{"formula": "orthorhombic Al10As10GaInSb2", "sg": "Fmm2, no. 42", "xc": "r2SCAN", "mixing energy relative to InAl5SbAs5 and GaAl5SbAs5 in the Pmm2 structure [meV/atom]": 0.754}
{"formula": "tetragonal Cu2GdGe2", "sg": "I4/mmm, no. 139", "xc": "PBEsol", "electronic density of states near the Fermi level (within about 0.2 eV) [states/eV per atom]": 0.273, "degree of spin polarisation around EF [%]": -11.39, "polycrystalline shear modulus in the Voigt-Reuss-Hill approximation [GPa]": 62.04, "modulus of elasticity (Hill average) [GPa]": 157.0, "elastic stiffness coefficient c11 [GPa]": 191.7, "elastic stiffness coefficient c12 [GPa]": 54.35}
{"formula": "rhombohedral Cl4Cu6SSe3", "sg": "R3, no. 146", "xc": "PBEsol+DMFT", "largest screened d-shell local moment in the paramagnetic phase [μ_B]": 0.037, "maximum instantaneous local moment of a d shell [μ_B]": 0.478, "mass enhancement factor": 1.023}
{"formula": "tetragonal RuTa4", "sg": "I4/m, no. 87", "xc": "PET-MAD-S 1.6 (machine-learned potential)", "wavenumber of the lowest-lying optical phonon at the Brillouin zone centre (negative if imaginary) [cm-1]": 115.3}